Task: estimate the DFT (PBE) result for gallium replacing silicon (Ga$_{\mathrm{Si}}$) in ZrSiO$_{4}$ (space group F-43m, cubic) (1 out of 4).
Answer: net spin magnetisation per cell 0.986 μ_B and max. atomic spin moment m$_{s}$ 0.064 μ_B

Task: estimate the DFT (PBEsol) result for a NbZrC$_{2}$(11-20) slab (space group R-3m, rhombohedral) (6.4 Å thick film).
Answer: D(E) averaged from about 0.2 eV below to about 0.2 eV above E$_{F}$ 0.448 states/eV per atom

Task: estimate the r2SCAN+D3(BJ) result for an AlIn$_{2}$P$_{2}$As(11-20) slab (space group P3m1, trigonal) (10.4 Å thick film).
Answer: electron affinity (EA) 4.13 eV

Q: What does DFT (PBEsol) give for Ga$_{2}$In$_{2}$P$_{3}$As (space group Cm, monoclinic)?
A: The ΔH$_{f}$ is -0.27 eV per atom.